[TASK on r²SCAN geometries] F-43m CdTe containing 9.0×10²⁰ cm⁻³ of Li_Cd defects (6.25% of Cd sites), ordered neutral dopants, r2SCAN+rVV10 lattice parameters of the pristine host, spin-orbit coupling neglected (remark: not checked against measurements): VBM energy of the doped crystal relative to the pristine VBM, after alignment at the host cores = 0.041 eV, retained spectral weight at the valence band maximum (VBM) = 98 %, Li character of the VBM = 0.3 %, change in CBM energy due to doping, with the host atom cores as reference = 0.193 eV, CBM spectral weight = 95 %, Li-projected weight of the conduction-band edge = 0.4 %
[r²SCAN] ZnO in the P63mc structure containing 5.9×10²⁰ beryllium impurities per cubic centimeter on 1.39% of the zinc lattice positions, periodic dopants in charge state q = 0, undoped lattice parameters from r2SCAN, w/o SOC (remark: not checked against measurements): VBM energy of the doped crystal relative to the pristine VBM, after alignment at the host cores = -0.024 eV, retained spectral weight at the valence band maximum (VBM) = 97 %, Be character of the VBM = 0.0 %, change in CBM energy due to doping, with the host atom cores as reference = 0.008 eV, CBM spectral weight = 100 %, Be-projected weight of the conduction-band edge = 0.4 %